DFT results

MnCdTe2 (R3m, No. 160), spins ferromagnetic; PBEsol; largest on-site spin moment 4.260 Bohr magnetons
Sr3FeN3 (P63/m, No. 176), on the lattice of Ba3FeN3; LDA; largest on-site spin moment 1.583 Bohr magnetons
Mn3FeSiO7 (P63); r2SCAN; largest on-site spin moment 4.360 Bohr magnetons
Cu2SeSO8 (Amm2), -1% biaxial strain in the (001) plane; PBEsol; largest on-site spin moment 0.643 Bohr magnetons; energy difference ΔE with respect to the unstrained lattice 1.290 meV per atom; direction-averaged in-plane stress σ_ip (positive for tension) -1.466 GPa